Computed values

We ran r2SCAN+rVV10 on C19H14Cl2O2 (P-1) and found that its electron occupation of the 3p subshell per chlorine atom is 5.1 and its occupied Cl 3p band centre relative to the VBM is -3.38 eV. We ran DFT (r2SCAN) on BBaNO (P21/c) and found that its electron occupation of the 2p subshell per nitrogen atom is 4.4 and its occupied N 2p band centre relative to the VBM is -2.41 eV. When OScTiZr2 (P4/mmm) is calculated with DFT (r2SCAN), the electron occupation of the 2p subshell per oxygen atom is 4.9 and the centroid of the occupied O 2p PDOS (E_F = 0) is -6.88 eV. When C7H15NaO7Te (P21) is calculated with r2SCAN+rVV10, the electron occupation of the 1s subshell per hydrogen atom is 0.5, the occupied H 1s band centre relative to the VBM is -6.03 eV, the electron occupation of the 2p subshell per carbon atom is 2.8, the occupied C 2p band centre relative to the VBM is -4.73 eV, the electron occupation of the 2p subshell per oxygen atom is 4.9 and the occupied O 2p band centre relative to the VBM is -3.38 eV. When C8H8ClNO2 (P21) is calculated with r2SCAN+rVV10, the electron occupation of the 2p subshell per nitrogen atom is 4.1, the occupied N 2p band centre relative to the VBM is -5.57 eV, the electron occupation of the 3p subshell per chlorine atom is 5.1 and the occupied Cl 3p band centre relative to the VBM is -3.57 eV. When Al2Pd3 (I4/mmm) is calculated with DFT (r2SCAN), the electron occupation of the 4d subshell per palladium atom is 9.4, the centroid of the occupied Pd 4d PDOS (E_F = 0) is -3.62 eV, the electron occupation of the 3p subshell per aluminum atom is 2.1 and the centroid of the occupied Al 3p PDOS (E_F = 0) is -4.22 eV. When C2S3SeY6 (C2/m) is calculated with DFT (r2SCAN), the electron occupation of the 4d subshell per yttrium atom is 2.0, the electron occupation of the 2p subshell per carbon atom is 3.4, the centroid of the occupied C 2p PDOS (E_F = 0) is -2.13 eV, the electron occupation of the 4p subshell per selenium atom is 4.6, the centroid of the occupied Se 4p PDOS (E_F = 0) is -4.90 eV and the electron occupation of the 3p subshell per sulfur atom is 4.7. When Bi2Na3ScSe6 (C2/m) is calculated with r2SCAN+rVV10, the electron occupation of the 6s subshell per bismuth atom is 2.0, the occupied Bi 6s band centre relative to the VBM is -10.03 eV, the electron occupation of the 6p subshell per bismuth atom is 2.2, the electron occupation of the 3d subshell per scandium atom is 1.6, the electron occupation of the 4p subshell per selenium atom is 4.9 and the occupied Se 4p band centre relative to the VBM is -2.04 eV.